Computed values

HSE06 run on WRu₅, (10-10) film, ~8 Å slab cut parallel to {11-20} of the hexagonal parent structure, with Co occupying the outermost Ru sites finished: work function = 4.74 eV
HISS run on La3GaO (C2/m), (010) surface, 8.7 Å film finished: work function = 2.62 eV
HSE06 run on (110) tetragonal V₂Pt₃ surface (I4/mmm), slab thickness = 7.6 Å finished: work function = 4.92 eV
r2SCAN+SOC run on Hf2Zr3C2N3 (I4/mmm), (110) surface, 9.2 Å film finished: work function = 2.54 eV
HSE06 run on SrPtAuSn₂, (100) film, around 9 Å in thickness, indices relative to the ordered structure's axes, outermost Sn exchanged for In (remark: doubtful) finished: work function = 3.79 eV
PBEsol run on La5RuSe4 (I4/m), (110) surface, 13.4 Å film finished: work function = 2.82 eV
PBEsol run on (100) orthorhombic Ba₃Al₂Ge₂ surface (Immm), slab thickness = 8.6 Å finished: work function = 2.73 eV
r2SCAN run on monoclinic Nb₂WS₅Se (Cm), sheet, 1-layer-thick film (remark: doubtful) finished: work function = 6.12 eV
PBEsol run on (100) tetragonal UCuPO surface (P4/nmm), slab thickness = 7.4 Å finished: work function = 3.70 eV
HSE06 run on BaLa3 (P4/mmm), (110) surface, 5.2 Å film finished: work function = 2.37 eV
v2-sregTM run on (110) tetragonal Mg₂Y₃In surface (P4/mmm), slab thickness = 10.6 Å finished: work function = 3.81 eV
rVV10 run on orthorhombic TaWS₄ (Pmmn), sheet, 1-layer-thick film finished: work function = 5.97 eV
r2SCAN run on Ag4Sn (I4/m), (101) surface, 7.1 Å film finished: work function = 4.36 eV
PBEsol run on Ca2AgCu2 (C2/c), (010) surface, 8.4 Å film finished: work function = 3.16 eV
r2SCAN run on (110) tetragonal HfNb₂Mo surface (P4/mmm), slab thickness = 6.8 Å finished: work function = 4.53 eV
PBEsol run on V4C3 (R-3m), (11-20) surface, 4.3 Å film finished: work function = 4.02 eV
rMS-RPBEl run on trigonal CoTeS (P3m1), sheet, 1-layer-thick film (remark: doubtful) finished: work function = 4.35 eV
BLYP run on (0001) trigonal tellurium surface, slab thickness = 7.9 Å finished: work function = 4.68 eV [lab value: Te (P3121): work function 4.73 eV (approximate, photoelectric threshold)]
r2SCAN run on TiTaNbRh (F-43m), (110) surface, 8.9 Å film finished: work function = 4.39 eV
LDA run on (010) monoclinic B₃PAsSb surface (Cm), slab thickness = 5.1 Å finished: work function = 5.59 eV
HSE12 run on (110) tetragonal TiNb surface (P4/mmm), slab thickness = 7.2 Å finished: work function = 4.92 eV
r2SCAN run on (001) monoclinic NiCo₂Se₄ surface, slab thickness = 10.5 Å finished: work function = 5.27 eV
HSE03 run on (0001) hexagonal TaCo₃ surface (P6₃/mmc), slab thickness = 6.2 Å finished: work function = 4.77 eV
EV93 run on (110) tetragonal Rh₅Zn₄Si surface (P4/mmm), slab thickness = 4.2 Å finished: work function = 4.18 eV